DFT results

formula; symmetry; system; theory; remark; result
CuPN2; I-42d; Hf substituting for Cu, 1 in 10; PBEsol; doubtful: the moment doesn't fit the electron count, so bands are partly filled on this k-mesh; "net μ_spin per cell 2.213 μB; largest atomic spin magnetic moment 0.478 μB"
Sn5Ge7Si4; P3m1; substitutional Al impurity at the Sn site (next to 3 Si and 1 Sn), 1 in 15; HSE06; doubtful; "net μ_spin per cell 0.500 μB; largest atomic spin magnetic moment 0.029 μB"
NiCuC4N4; -; neutral C vacancy in a sheet, 20-atom cell; PBEsol; -; "net μ_spin per cell 2 μB; largest atomic spin magnetic moment 0.617 μB"
AlRbS2; C2; substitutional Zn impurity at the Al site (site 1 of 2), 25% Zn; AM05; -; "net μ_spin per cell 0.990 μB; largest atomic spin magnetic moment 0.097 μB"
GaIn3P3As; Amm2; neutral antisite Ga on the As sublattice, 32-atom cell; HLE16; doubtful; net μ_spin per cell 2.002 μB
MnSr2Ge2O7; P-42_1m; neutral O-site vacancy (site 1 of 3), 48-atom cell; r2SCAN+rVV10; -; "net μ_spin per cell 20 μB; largest atomic spin magnetic moment 4.205 μB"
Ba8Sb4OH2; I4/mmm; neutral H-site vacancy, 30-atom cell; TASK; -; "net μ_spin per cell 1.022 μB; largest atomic spin magnetic moment 0.036 μB"
InTl2YBr6; R3; substitutional Pb impurity at the In site, 1 in 4; LDA; -; "net μ_spin per cell 1 μB; largest atomic spin magnetic moment 0.587 μB"
HfMnF6; Fm-3m; neutral Hf self-interstitial, 32-atom cell; LDA; -; "net μ_spin per cell 22 μB; largest atomic spin magnetic moment 4.438 μB"
chalcopyrite-type zinc silicon diphosphide; -; substitutional Rh impurity at the Zn site, 1 in 8; r2SCAN+D3(BJ); doubtful; "net μ_spin per cell 0.333 μB; largest atomic spin magnetic moment 0.104 μB"
TaCs2SI5; I4mm; substitutional P impurity at the S site, 1 in 4; BEEF-vdW; -; "net μ_spin per cell 1 μB; largest atomic spin magnetic moment 0.200 μB"
SnAg2BeSe4; I-4; substitutional Cl impurity at the Se site, 1 in 16; r2SCAN; -; "net μ_spin per cell 1 μB; largest atomic spin magnetic moment 0.196 μB"
wolframite-type scandium orthoniobate; -; substitutional Re impurity at the Nb site, 12.5% Re; r2SCAN; -; "net μ_spin per cell 2 μB; largest atomic spin magnetic moment 1.024 μB"
LiNbO3-type magnesium titanium trioxide; -; substitutional As impurity at the Ti site, 1 in 8; r2SCAN; doubtful: two programs disagree under PBEsol; net μ_spin per cell 1 μB
PbCd3Se4; Pm; As substituting for Se (site 1 of 4), 6.25% As; LDA; doubtful; "net μ_spin per cell 0.082 μB; largest atomic spin magnetic moment 0.014 μB"
Al4GaInP6; P3m1; neutral P-site vacancy (site 6 of 6), 36-atom cell; HSE06; doubtful; net μ_spin per cell 1 μB
Fr2NaRhF6; Fm-3m; Pb substituting for Na, 1 in 4; PBEsol; -; "net μ_spin per cell 1 μB; largest atomic spin magnetic moment 0.227 μB"
Sr3MnN3; P63/m; B substituting for N, 1 in 12; HSE06; -; "net μ_spin per cell 6 μB; largest atomic spin magnetic moment 1.880 μB"
AlIn2As3; P6_3mc; substitutional Cd impurity at the In site (site 1 of 2), 1 in 16; r2SCAN; doubtful: the moment doesn't fit the electron count, so bands are partly filled on this k-mesh; "net μ_spin per cell 0.546 μB; largest atomic spin magnetic moment 0.068 μB"
CuMg2As2O8; P-1; neutral F at an interstitial site, 26-atom cell; r2SCAN; -; "net μ_spin per cell 1 μB; largest atomic spin magnetic moment 0.696 μB"
ferrous dititanate (FeTi2O5); P-1; neutral Ti-site vacancy, 32-atom cell; PBEsol; doubtful: two programs disagree under PBEsol; net μ_spin per cell 0.000 μB
NbTa3K4O12; Im-3m; neutral O-site vacancy (next to 1 Nb and 1 Ta), 40-atom cell; r2SCAN; doubtful: the moment doesn't fit the electron count, so bands are partly filled on this k-mesh; "net μ_spin per cell 1.32 μB; largest atomic spin magnetic moment 0.161 μB"
TiWHf2O8; Pm; substitutional Cl impurity at the O site (site 6 of 8), 1 in 16; HISS; doubtful; net μ_spin per cell 5 μB
InAl3P3As; Pmm2; neutral Al vacancy (site 3 of 3), 32-atom cell; r2SCAN+D4; doubtful: the moment doesn't fit the electron count, so bands are partly filled on this k-mesh; "net μ_spin per cell 1.667 μB; largest atomic spin magnetic moment 0.378 μB"